DFT results

Na3H2F (Immm), at 1.5 GPa
functional: r2SCAN meta-GGA
volume: 13 A^3/atom